{"compound": "Mo/o-Hf₀.₅Zr₀.₅O₂/Mo stack in short circuit ((001)-oriented Pca2_1 film, (110)-oriented metal)", "system": "8 cation planes thick, ordered alloy, bcc Mo strained to fit the film, abrupt single-domain model, polarization counted from cubic fluorite, with 1/2 H added for each outermost cation at its top interface, polarized toward the top interface, at the interface that the polarization points away from", "method": "r2SCAN+rVV10", "remark": "not checked against measurements", "areal density of contacts between oxygen in the film and molybdenum in the electrode [per nm²]": 18.9, "smallest interatomic separation between film-side O and electrode-side Mo [Å]": 2.07, "average O(film)–Mo(electrode) bond length [Å]": 2.18, "areal density of contacts between hafnium in the film and molybdenum in the electrode [per nm²]": 12.6, "smallest interatomic separation between film-side Hf and electrode-side Mo [Å]": 2.94, "average Hf(film)–Mo(electrode) bond length [Å]": 3.41}
{"compound": "short-circuited Mo(110)/ZrO₂(100)/Mo(110) capacitor with a tetragonal (P42/nmc) film", "system": "8 cation planes thick, clamped to the polar phase's lattice, pseudocubic indices, fourfold axis in the plane along the polar phase's long axis, bcc Mo strained to fit the film, abrupt single-domain model, at the wider of its two interfaces", "method": "r2SCAN+rVV10", "remark": "not checked against measurements", "areal density of contacts between oxygen in the film and molybdenum in the electrode [per nm²]": 18.8, "smallest interatomic separation between film-side O and electrode-side Mo [Å]": 2.09, "average O(film)–Mo(electrode) bond length [Å]": 2.20, "areal density of contacts between zirconium in the film and molybdenum in the electrode [per nm²]": 27.5, "smallest interatomic separation between film-side Zr and electrode-side Mo [Å]": 2.72, "average Zr(film)–Mo(electrode) bond length [Å]": 3.34}